formula	space group	system	lab value	method	remark	static εr
monoclinic AlSiAs	Cm, no. 8	-	-	PBEsol	doubtful	12
monoclinic Sr3Ca2ZnN3Cl3	Cm, no. 8	-	-	r2SCAN	-	12
rhombohedral RbAlC2O6	R-3, no. 148	-	-	PBEsol	-	6
Na5PS	P4/mmm	-	-	PBEsol	doubtful	16
SrGaSb	P3m1	-	-	PBEsol	doubtful	30
Ba3ZrSn2O9	P-3m1	-	-	PBEsol	-	26
monoclinic Rb2LaBiTe3S	Pm, no. 6	-	-	PBEsol	-	21
orthorhombic MgCd3S2Se2	Fmm2, no. 42	-	-	PBEsol	doubtful	9
tetragonal Al4P3As	I-42m, no. 121	-	-	PBEsol	-	11
InGaO3 II	-	[0001]–[11-20] shear strain: +1.5%	-	r2SCAN+D4	-	12
CuCNSe	R3m	on the lattice of CuCNS	-	PBEsol	-	7
cubic Fr2AgAsCl6	Fm-3m, no. 225	under biaxial strain of +2.4% in the (001) plane	-	PBEsol	-	22
monoclinic KNaYScTe4	P2/m, no. 10	-	-	r2SCAN+D3(BJ)	doubtful	16
monoclinic cesium tin cadmium telluride (Cs2SnCd2Te4)	C2/m, no. 12	-	-	PBEsol	-	22
tetragonal barium gallium oxide (Ba3Ga2O6)	I4/mmm, no. 139	-	-	PBEsol	-	19
monoclinic magnesium sulfide (Mg6S5)	C2/m, no. 12	-	-	PBEsol	-	27
trigonal barium strontium arsenide (Ba2SrAs2)	P-3m1, no. 164	-	-	r2SCAN	doubtful	19
cubic magnesium telluride	F-43m, no. 216	under biaxial strain of +1.6% in the (001) plane	unstrained MgTe (β, wurtzite, P63mc): static permittivity 6.1	PBEsol	-	8
orthorhombic Al3GaP2As2	Amm2, no. 38	uniaxial strain ε = +0.8% along [100]	-	r2SCAN+D3(BJ)	-	10
monoclinic potassium lanthanum titanium oxide (KLaTi2O6)	C2/m, no. 12	uniaxial strain ε = -2% along [010]	-	PBEsol	-	16
rhombohedral CdZn3S3Se	R3m, no. 160	-	-	r2SCAN	-	9
triclinic calcium aluminum gallium oxide (Ca2Al7GaO14)	P1, no. 1	-	-	r2SCAN	doubtful: the cell may not be fully relaxed	9
orthorhombic La4O4TeS	Cmmm, no. 65	-	-	PBEsol	-	40
rhombohedral MgLu2SiO6	R-3, no. 148	-	-	r2SCAN	doubtful: two programs disagree under PBEsol	26